Within r2SCAN+rVV10, La2SnCl2 (space group P-3m1) is found to have an electron occupation of the 5d subshell per lanthanum atom of 1.7, an occupied La 5d band center relative to the valence band maximum of -2.55 eV, an electron occupation of the 4f subshell per lanthanum atom of 0.2, an occupied La 4f band center relative to the valence band maximum of -1.68 eV, an electron occupation of the 5s subshell per tin atom of 1.4 and an occupied Sn 5s band center relative to the valence band maximum of -6.23 eV. monoclinic Au<sub>2</sub>Cu<sub>5</sub>Pd<sub>2</sub> (space group C2/m) was studied in r2SCAN meta-GGA, where its abs. cross section per particle volume (small sphere in water, 400–700 nm) equals 22 μm²/μm³ and its abs. cross section per particle volume (small sphere in water, 700–1350 nm) equals 4.3 μm²/μm³.